First-principles data

Compound & System & Functional & Remark & E$_{seg}$(8→2) (negative = favourable) [eV] & Segregation energy to the third atomic layer, referenced to the eighth layer (negative if favorable) [eV] \\
\hline
hydrogen-terminated Ge(111) surface & neutral Se atom on Ge's site, surface supercell of 1.25 nm² & HSE06-D3(BJ)//r2SCAN+rVV10 & r2SCAN+rVV10 missed its lab check; includes a rearrangement of the surface & -0.74 & 0.07 \\